Crystal; Case; Method; Remark; Result
α-cristobalite SiO2(101) with 4.9 single silanols per nm²; "reaction O-SiH3* + NH3 → O-SiH2(NH2)* + H2 (co-reactant's ligand exchange; following O-H* + SiH3(NiPr2) → O-SiH3* + HNiPr2; the grafted Si is bonded to one O of the surface), 1.63 nm² cell"; r2SCAN+rVV10; "this method missed its lab check on barriers; a higher saddle may lie on the way"; "activation barrier relative to the adsorbed state 1.20 eV; ETS − E(separated reactants) 0.49 eV; reverse reaction barrier relative to the adsorbed product state 1.48 eV"
hydrogen-passivated (2×1) reconstruction of the silicon (001) surface, outside the reaction site; reaction Cl* + H* → HCl(g) (recombinative desorption) with one atom from each of two neighbouring top atoms that aren't dimerised (GeH-Cl and GeH-H), 2.36 nm² cell; r2SCAN+rVV10; "this method missed its lab check on barriers; a higher saddle may lie on the way; a lower path may exist; the surface rearranged as it relaxed"; "reaction barrier 1.68 eV; reverse reaction barrier relative to the adsorbed product state 1.37 eV"